| Compound | Symmetry | Theory | Reflectivity for light of wavelength 450 nm [%] | Reflectivity for light of wavelength 550 nm [%] | Reflectivity for light of wavelength 633 nm [%] | Reflectivity for light of wavelength 650 nm [%] |
|---|---|---|---|---|---|---|
| NbVCrMn | F$\bar{4}$3m | DFT (r2SCAN) | 57 | 56 | 57 | 57 |
| Gd$_{3}$InN | Pm$\bar{3}$m | DFT (r2SCAN) | 45 | 53 | 49 | 48 |
| Mg$_{2}$Pd$_{3}$Cu$_{2}$ | C2/m | DFT (r2SCAN) | 54 | 59 | 60 | 61 |
| CaRh$_{6}$SbAs$_{3}$ | P$\bar{6}$m2 | DFT (r2SCAN) | 50 | 52 | 50 | 50 |
| In$_{3}$GeO$_{6}$ | Cmc2$_{1}$ | DFT (r2SCAN) | 5 | 1 | 4 | 7 |
| Zr$_{2}$SbAs | R3m | DFT (r2SCAN) | 48 | 50 | 50 | 50 |
| Sc$_{2}$Ru$_{2}$In | Immm | DFT (r2SCAN) | 54 | 53 | 58 | 58 |
| Sr$_{6}$In$_{5}$Ga | Cmmm | DFT (r2SCAN) | 62 | 51 | 66 | 67 |
| Nd$_{2}$Zn$_{15}$Ge$_{2}$ | R$\bar{3}$m | DFT (r2SCAN) | 67 | 62 | 60 | 61 |
| MgZrAu$_{2}$Ga$_{2}$ | P$\bar{6}$m2 | DFT (r2SCAN) | 49 | 44 | 49 | 50 |
| Sc$_{3}$CoGa$_{3}$Sn$_{2}$ | P$\bar{6}$2m | DFT (r2SCAN) | 53 | 51 | 50 | 50 |
| Sr$_{4}$CaTa$_{3}$O$_{12}$ | Im$\bar{3}$m | DFT (r2SCAN) | 10 | 7 | 8 | 8 |
| Sc$_{6}$RhCu$_{2}$ | Immm | DFT (r2SCAN) | 47 | 57 | 57 | 57 |
| Ta$_{10}$Nb | C2/m | DFT (r2SCAN) | 42 | 35 | 54 | 60 |
| Np2Ir3Zn | R-3m | DFT (r2SCAN) | 54 | 55 | 59 | 60 |
| ScHf$_{3}$Mo$_{8}$ | R3m | DFT (r2SCAN) | 62 | 66 | 64 | 64 |
| Mg2IrPd | Fm-3m | DFT (r2SCAN) | 61 | 63 | 67 | 67 |
| Ti$_{5}$Rh$_{4}$Cu | P4/mmm | DFT (r2SCAN) | 44 | 36 | 44 | 45 |
| ZnMn$_{4}$S$_{8}$ | F$\bar{4}$3m | DFT (r2SCAN) | 35 | 32 | 32 | 32 |
| Y3Ni2Ga9 | Immm | DFT (r2SCAN) | 53 | 55 | 55 | 55 |
| TaNbMo$_{2}$ | F$\bar{4}$3m | DFT (r2SCAN) | 59 | 60 | 60 | 61 |
| La$_{6}$AuSe$_{5}$ | C2/m | r2SCAN+rVV10 | 22 | 19 | 45 | 48 |
| Mg$_{4}$RhPt | C2/m | DFT (r2SCAN) | 51 | 53 | 61 | 63 |
| CuAu4Zn4 | I4/mmm | DFT (r2SCAN) | 63 | 74 | 78 | 79 |